Computed values

Ga$_2$InPd$_3$Rh$_3$Zn$_3$ in Cmm2
functional: DFT-HSE06
lowest zone-center optical phonon frequency (negative if imaginary): 69.55 cm^-1